Calculated properties

With optPBE-vdW, we obtain for neutral interstitial C (C_{i}) in intermetallic Sc3HfAl8 (space group P3m1) (36-atom supercell) a density of states within about 0.4 eV of the Fermi level of 0.488 states/eV per atom.
Calculations on cobalt aluminum silicide (Co8Al3Si5) (space group P1) with r2SCAN yield a density of 6.478 g/cm³, a mean distance to the nearest neighbour of 2.294 Å, a lattice constant a of 6.243 Å, a lattice constant b of 6.292 Å, a lattice constant c of 6.329 Å and a mean distance from Si to its 13 nearest neighbours of 2.559 Å.
Calculations on substitutional Ag on the Pt site (Ag_{Pt}) (site 1 of 2) in intermetallic RhPt4Cu7 (space group P-3m1) (6.25% Ag-doped) with PBEsol yield a density of states within about 0.4 eV of the Fermi level of 0.550 states/eV per atom.
Calculations on zirconium tantalum nickel silicide (ZrTaNi4Si4) (space group Cmmm) with PET-OMat-S (machine-learned potential) yield a volume of 13.3 Å³/atom.
With HSE06, we obtain for the (11-20) surface of LaPbSbO6 (space group P312) (10.9 Å film) a calculated band gap of 3.25 eV.
With HSE06, we obtain for Zr8Pd5Pt3Sn2Ge2Si4 (space group Cm) an electron effective mass of 0.62 m_e.
With rSCAN, we obtain for the (10-10) surface of PbSnSSe (space group R-3m) (3.6 Å thick) (remark: doubtful: it includes the strain energy of another functional's geometry) a surface energy of 0.40 J/m2.
Calculations on barium cobalt vanadium oxide (Ba2CoVO6) (space group Fm-3m) with PBEsol (remark: doubtful: the run may have ended in a false, metastable or unconverged electronic or spin state) yield a calculated band gap of 0.00 eV.
Calculations on neutral antisite Pt on the Ag sublattice (Pt_{Ag}) (site 1 of 2) in intermetallic Pt3Ag4 (space group R3) (supercell size: 28 atoms, chemical potential limit: Ag-rich) with r²SCAN+SOC (remark: doubtful: it includes the strain energy of another functional's geometry) yield a formation energy of -0.06 eV.
With SOGGA, we obtain for the (11-20) surface of HfTiN (space group P3m1) (12.4 Å film) (remark: doubtful: it includes the strain energy of another functional's geometry) a surface energy of 2.52 J/m2.
Calculations on the (110) surface of intermetallic Co4CuGa5 (space group P4/mmm) (6.0 Å thick) with HSE06 yield a calculated band gap of 0.00 eV.
With r²SCAN+SOC, we obtain for substitutional Bi on the Sn site (Bi_{Sn}) (site 6 of 7) in Sn7Ge2Si5 (space group Imm2) (site fraction 1/14) a density of states within about 0.4 eV of the Fermi level of 0.198 states/eV per atom.